First-principles data

| compound | symmetry | method | remark | ab-plane electron-phonon resistivity at 300 K [μΩ cm] | c-axis electron-phonon resistivity at 300 K [μΩ cm] | λ | electron mean free path at 300 K [nm] |
|---|---|---|---|---|---|---|---|
| hexagonal CNbRuTa | P6̄m2 | r2SCAN | doubtful | 46.66 | 118.5 | 1.200 | 1.926 |